Simulation summary

1. Cs2PdC2 (P-3m1): GGA-PBEsol C33 225.7 GPa, C44 4.24 GPa, VRH Poisson's ratio 0.324
2. TiRuAgAl (#119): PET-MAD-S 1.6 (machine-learned potential) C44 68.57 GPa, VRH Poisson's ratio 0.383
3. rock-salt ZnS: LDA (remark: doubtful) DOS within ~0.2 eV of E_F 0.158 states/eV per atom
4. NbRh (#123): LAK E_form -0.40 eV per atom
5. chalcopyrite AgAlTe2: PET-OMAD-S (machine-learned potential) C44 22.32 GPa, VRH Poisson's ratio 0.345, v_L (polycrystal) 3.583 km s⁻¹, transverse acoustic velocity v_T in polycrystalline form 1.741 km s⁻¹, elastic Debye temperature θ_D 187.4 K
6. ordered Mg0.5Hg0.5Se (#156): GGA-PBEsol average volume per atom 27.6 Å³/atom
7. NbMo (#221): GGA-PBEsol DOS within ~0.2 eV of E_F 0.576 states/eV per atom, average v_F 8.615 10⁵ m/s, G_VRH 87.13 GPa, Young's modulus E in the Hill approximation 232.4 GPa, Drude plasma energy ħω_p averaged over directions 8.505 eV, direction-averaged ρλ 6.227 10⁻¹⁶ Ω m²
8. Ti3Ta3Al2 (#155): GGA-PBEsol ρ 9.274 g/cc, mean distance to the closest neighbouring atom 2.618 Å, unit-cell parameter a 7.203 Å, cell length c 8.851 Å, mean bond length between the Ta site and its 14 nearest neighbours 2.957 Å